Computed values

Crystal; Symmetry; Method; Volume [A^3/atom]
VGa3; I4/mmm; HSE06; 14.4
Ga₄N₃Sb; Pm; r2SCAN; 16.0